DFT results

Crystal; Symmetry; Case; Theory; Remark; Surface formation energy [J m⁻²]
WMo₆Be₆B₈; P6₃/m; (202̄1) slab; r2SCAN; -; 2.7
Ag₂CrGe₈Te₁₁; P1; (11̄3) slab; r2SCAN; -; 0.3
Mg2Ta2Mo3N8; Cmcm; (113) surface; r2SCAN; may be polar; 2.7
PrNi2Sb2; P4/nmm; (112) surface, no spin; r2SCAN; -; 0.9
Zr₁₅MoO₆N₁₈; R3; (101̄1) slab; r2SCAN; -; 1.6
AcSe₂; P2₁/c; (111) slab; r2SCAN+rVV10; -; 0.7
TaNb₂O₆; P4₂/mnm; (110) slab; r2SCAN; -; 1.2
Pb₄Pt₃Sn₅O₂₄; P2; (100) slab; r2SCAN; -; 1.3
Pt2NiAl; P4/mmm; (101) surface; r2SCAN+rVV10; -; 2.4
Ac3FeAl2O9; C2/m; (010) surface; r2SCAN+U; -; 1.6
CoNiB2; P21/m; (101) surface, no spin; r2SCAN; -; 2.4
Ge₂SiO₆; P4₂/mnm; (210) slab; r2SCAN; -; 1.5
Ag2Pt3TiSe6; P-3m1; (0001) surface; r2SCAN+rVV10; -; 0.5
Ac₂Mo₃O₁₂; C2/c; (111̄) slab; r2SCAN; -; 0.5
KBa4GaAs2Te3; P21/c; (001) surface; r2SCAN+rVV10; -; 0.5
LaCdTiNbO₇; Imma; (112) slab; PBEsol; -; 1.1
Cu₂ZnSnTe₃Se; Cm; (001) slab; r2SCAN+rVV10; -; 0.5
RuAsP; P2₁/c; (100) slab; r2SCAN; -; 1.4
Zn₁₅Sn₈GeSi₈As₃₂; P4̄; (110) slab; r2SCAN; -; 0.6
TaMoN₂; P6₃/mmc; (202̄1) slab; r2SCAN; -; 2.5
CuPd(HCO₃)(NO₃)₃; P2₁; (111̄) slab; r2SCAN+U+rVV10; perhaps lowered by a distortion; 0.4
In₂SnSe; I4̄2d; (111) slab; r2SCAN+rVV10; -; 0.6
MnFeSi; P6̄2m; (303̄2) slab; r2SCAN; -; 2.1
Ca2GaAlO5; Ima2; (010) surface; r2SCAN; -; 1.5
tetragonal calcium titanium trioxide; I4/mcm; (310) slab; r2SCAN+rVV10; -; 1.5
Ta₆Co₈Be₁₅; Fm3̄m; (110) slab, treated as non-magnetic; r2SCAN; -; 2.9
TiNb3S6; Pmma; (001) surface; r2SCAN+rVV10; -; 1.3
Ra₂InPaO₆; P4/mmm; (101) slab; r2SCAN; -; 1.2
Ti₄Ta₅W₄Al₃; Fm3̄m; (111) slab; PBEsol; -; 2.7
NaWO₃; Im3̄; (100) slab; r2SCAN; -; 1.2
Ag₂CdSiTe₂Se₂; C2; (100) slab; r2SCAN+rVV10; may be polar; 0.8
Cs₆Cu₁₂ScTi₂Mo₂ReTe₈Se₁₂S₄; Pm; (001) slab; r2SCAN; -; 0.1